DFT results

A random atom in amorphous In-Ga-Zn oxide (In:Ga:Zn = 1:3:2) (defect-free) was studied in r2SCAN ΔSCF (remark: not checked against measurements; a learned potential made the glass), where its Zn 2p XPS binding-energy shift from the element's mean in the defect-free film (16-site average) equals -0.04 eV, its Zn 2p core-level binding energy shift relative to the Zn average in the defect-free film (minimum over 16 sites) equals -0.44 eV, its highest Zn 2p core-level shift among 16 sites, relative to the mean Zn 2p binding energy of the defect-free film equals 0.35 eV, its 1σ spread of the Zn 2p core-level binding-energy shift over 16 sites equals 0.22 eV and its mean Zn 2p core-level binding-energy shift over the 9 sites bonded to 4 O (relative to the Zn mean in the defect-free film) equals -0.01 eV.
A Zn atom (neighbours O at 1.92, 1.96 and 1.99 Å; H at 1.61 Å; nearest metal Zn at 2.84 Å; 1.61 Å from the defect) at an O vacancy holding two H (charge 0; as two H on metals; the missing O was bonded to 4 Zn; nearest metals Zn at 1.6 Å, Zn at 2.1 Å, Zn at 2.1 Å, Zn at 2.7 Å and Zn at 3.5 Å) in non-crystalline Ga-Zn oxide of metal composition Ga:Zn = 1:5 was studied in r2SCAN ΔSCF (remark: not checked against measurements; a learned potential made the glass; includes a lasting rearrangement of the glass), where its Zn 2p binding energy relative to the average for zinc in the defect-free film equals 0.06 eV.